formula  space group  system  functional  atomic volume [A^3/atom]
tantalum titanium carbide TaTi4C5  #139  -0.8% biaxial strain in the (100) plane  PET-MAD-S 1.6 (machine-learned potential)  10.3
hafnium zirconium oxide HfZr3O8  #115  -0.8% biaxial strain in the (001) plane  PET-OMAD-S (machine-learned potential)  10.9